DFT results

optB88-vdW run on Fe4ZnGa (space group C2/m) finished: density of states N(E) averaged over approximately EF ± 0.2 eV = 0.404 states/eV per atom, electron spin polarization in an energy window around EF = 16.63 %, highest spin magnetic moment among all atomic sites = 2.262 Bohr magnetons
HSE06 run on cubic NbRh3(311) slab (space group Pm-3m, no. 221), slab thickness = 4.6 Å finished: density of states N(E) averaged over approximately EF ± 0.2 eV = 0.603 states/eV per atom
BEEF-vdW run on orthorhombic Pt6Ni5P(010) slab (space group Immm, no. 71), slab thickness = 10.4 Å finished: density of states N(E) averaged over approximately EF ± 0.2 eV = 1.382 states/eV per atom, electron spin polarization in an energy window around EF = -60.13 %, highest spin magnetic moment among all atomic sites = 0.797 Bohr magnetons
HSE06 run on rhombohedral BaCu(11-20) slab (space group R-3m, no. 166), slab thickness = 8.7 Å finished: density of states N(E) averaged over approximately EF ± 0.2 eV = 0.545 states/eV per atom